We ran transition-state theory on rev-vdW-DF2//r2SCAN+rVV10 (no better than guessing on published processes) on the initial uptake of (cyclopentadienyl)tris(dimethylamido)hafnium after the inhibitor C6H6 (100 Pa; a full layer wherever it stays) on clean W(110) compared with amorphous SiO2 with an OH density of 4.1 nm⁻² (P_prec = 10 Pa) (remark: this method missed its lab check on sticking probabilities; first steps on ideal surfaces, not a film's selectivity; one patch of a glass that a learned potential made; the slab has a lower form; this approach missed its lab check on selectivity; uptake on W(110) is rough) and found that its base-10 logarithm of the uptake rate on W(110) relative to SiO2 at 150 °C is -18.7, its base-10 logarithm of the uptake rate on W(110) relative to SiO2 at 250 °C is -17.2 and its base-10 logarithm of the uptake rate on W(110) relative to SiO2 at 350 °C is -16.1.